* ordered RbMgP0.5Sb0.5 (space group P4mm, tetragonal): DFT (r2SCAN) lowest optical phonon frequency at Γ (imaginary shown as negative) 63.74 cm⁻¹, average lattice thermal conductivity at room temperature 2.326 W/mK, phonon thermal conductivity κph in the plane normal to c at room temperature 3.046 W/mK, lattice contribution to the c-axis thermal conductivity at room temperature 0.885 W/mK, mean κ_lat of the monoisotopic crystal at room temperature 2.361 W/mK
* CdO (space group I4/m, tetragonal): hybrid DFT (HSE06) lowest optical phonon frequency at Γ (imaginary shown as negative) 41.63 cm⁻¹
* AgLaSi2 (space group Cmcm, orthorhombic): SevenNet-0 (machine-learned potential) lowest optical phonon frequency at Γ (imaginary shown as negative) 65.67 cm⁻¹
* As2La3P (space group Immm, orthorhombic): rev-vdW-DF2 lowest optical phonon frequency at Γ (imaginary shown as negative) 95.37 cm⁻¹
* InTe (space group Fm-3m, cubic), -3% axial strain along [111] at fixed cross-section: N12 lowest optical phonon frequency at Γ (imaginary shown as negative) 81.18 cm⁻¹
* Se2SnTe2Zn2 (space group P2, monoclinic): N12 lowest optical phonon frequency at Γ (imaginary shown as negative) 53.65 cm⁻¹
* NRu2Zr (space group Cmmm, orthorhombic): MACE-MPA-0 (machine-learned potential) lowest optical phonon frequency at Γ (imaginary shown as negative) 97.98 cm⁻¹
* Ba3PtN (space group Pm-3m): vdW-DF2 lowest optical phonon frequency at Γ (imaginary shown as negative) -104.6 cm⁻¹
* CuIr2Rh2 (space group Cm, monoclinic), at 20 GPa: hybrid DFT (HSE06) lowest optical phonon frequency at Γ (imaginary shown as negative) 166.2 cm⁻¹
* CoI3 (space group R-3, rhombohedral), at 3 GPa: r²SCAN+rVV10 lowest optical phonon frequency at Γ (imaginary shown as negative) 70.14 cm⁻¹
* Ca2MgO3 (space group Immm, orthorhombic), at 3 GPa: r²SCAN+D4 lowest optical phonon frequency at Γ (imaginary shown as negative) 79.70 cm⁻¹, one-third of the trace of the high-frequency dielectric tensor 3.442, long-wavelength refractive index n∞ averaged over polarisation directions 1.855
* AuK5Sb2 (space group R-3m, rhombohedral): DFT (PBEsol) lowest optical phonon frequency at Γ (imaginary shown as negative) 36.14 cm⁻¹
* 1T-NbTe2: rVV10 lowest optical phonon frequency at Γ (imaginary shown as negative) 102.5 cm⁻¹
* BaGaMg2Zn (space group I4mm, tetragonal): PET-MAD-S 1.6 (machine-learned potential) lowest optical phonon frequency at Γ (imaginary shown as negative) 79.12 cm⁻¹
* BaMgO8Si2Sr2 (space group P-3m1, trigonal): CAM-B3LYP lowest optical phonon frequency at Γ (imaginary shown as negative) 70.12 cm⁻¹
* AuCa (space group Cmcm, orthorhombic): BEEF-vdW (remark: doubtful: it relaxed to a cell whose proportions differ from the given one's by over 8%) lowest optical phonon frequency at Γ (imaginary shown as negative) 36.32 cm⁻¹
* AlBiInSb (space group Pmm2, orthorhombic): hybrid DFT (HSE06) lowest optical phonon frequency at Γ (imaginary shown as negative) 43.66 cm⁻¹
* Cd3MgO6Zn2 (space group P3m1, trigonal): PET-MAD-S 1.6 (machine-learned potential) lowest optical phonon frequency at Γ (imaginary shown as negative) 29.23 cm⁻¹, average lattice thermal conductivity at room temperature 8.425 W/mK, phonon thermal conductivity κph in the plane normal to c at room temperature 10.92 W/mK, lattice contribution to the c-axis thermal conductivity at room temperature 3.434 W/mK, mean κ_lat of the monoisotopic crystal at room temperature 8.802 W/mK
* 15R-ZnS (space group R3m), -3% uniaxial strain along [1-100]: DFT (r2SCAN) lowest optical phonon frequency at Γ (imaginary shown as negative) 47.98 cm⁻¹, one-third of the trace of the high-frequency dielectric tensor 5.410, long-wavelength refractive index n∞ averaged over polarisation directions 2.326 [experimental value: unstrained ZnS (cubic, F-43m): electronic permittivity = 5.1 (298 K); unstrained ZnS (phase not stated): refractive index = 2.3 (visible spectrum)]
* ordered In0.25Al0.75N (space group R3m, rhombohedral): DFT (PBEsol) lowest optical phonon frequency at Γ (imaginary shown as negative) 89.57 cm⁻¹, average lattice thermal conductivity at room temperature 77.17 W/mK, phonon thermal conductivity κph in the plane normal to c at room temperature 102.8 W/mK, mean κ_lat of the monoisotopic crystal at room temperature 77.56 W/mK
* In7NAs6 (space group R3): PET-OMat-S (machine-learned potential) lowest optical phonon frequency at Γ (imaginary shown as negative) 51.82 cm⁻¹
* AuClIRb (space group Cm, monoclinic), using the KAuICl cell parameters: DFT (PBEsol) lowest optical phonon frequency at Γ (imaginary shown as negative) 51.79 cm⁻¹, one-third of the trace of the high-frequency dielectric tensor 2.752, long-wavelength refractive index n∞ averaged over polarisation directions 1.659
* SrHgC2O6 (space group R-3): DFT (r2SCAN) lowest optical phonon frequency at Γ (imaginary shown as negative) 14.34 cm⁻¹
* HfTeHBr (space group R3m): rev-vdW-DF2 lowest optical phonon frequency at Γ (imaginary shown as negative) 105.2 cm⁻¹